Calculated properties

PBEsol+D3 gives GaAlAs2 in C2/m a calculated minimum vertical band gap of 0.456 eV.

HSE06 gives orthorhombic NbCs3O4 in Imm2 ((001)-plane biaxial strain: +0.75%) a CBM effective mass of 0.54 m0.

HSE06 predicts that SrNiIn in Pnma has a calculated energy band gap of 0.00 eV.

RPA@r²SCAN gives cubic CuCa in Pm-3m a formation energy from the elements of 0.01 eV/atom.

PBEsol gives WTiO4 in I41md (+0.8% biaxial strain in the (001) plane) a calculated energy band gap of 0.00 eV.

PBEsol+D3(BJ) gives In3GaAl2As5P in Cm a calculated energy band gap of 0.53 eV.

r²SCAN+SOC gives tetragonal ZnPt3Sr2Sb4 in P-4m2 a mean density of states in a window of roughly ±0.2 eV centred on E_F of 0.293 states/eV per atom.

TASK predicts that rhombohedral AlNaSSe in R3m has a calculated energy band gap of 3.39 eV.

LAK gives trigonal SnV2O6 in P-31m (magnetic moments reversed on every other (0001) plane) (remark: doubtful: it includes the strain energy of another functional's geometry) an energy relative to the solution obtained from ferromagnetic initial spins of 6.39 meV per V atom.

rev-vdW-DF2 gives monoclinic Al2Te5 in C2/c (at the lattice parameters of In2Te5) a calculated energy band gap of 0.84 eV.

r²SCAN+rVV10 gives LiCuBi2O2S2 in P-4m2 a calculated minimum vertical band gap of 1.058 eV.

r2SCAN predicts that monoclinic SnTiS2Se2 in Cm has a mean density of states in a window of roughly ±0.2 eV centred on E_F of 0.195 states/eV per atom.